Q: What does HISS give for a Si₂Ge≡Ge• centre near the SiO<sub>2</sub>/relaxed Si<sub>0.5</sub>Ge<sub>0.5</sub>(001) interface (0.5 Å into the Si0.5Ge0.5 from interface 2, total charge -1, reaction: Ge-H → H in one of that atom's back bonds) (remark: one path at one site in one model; the products have a lower arrangement; the same calculation in HSE06 missed its lab check)?
A: The energy of the final state relative to the neutral passivated site alone and an electron at the conduction edge of Si0.5Ge0.5 is 1.77 eV.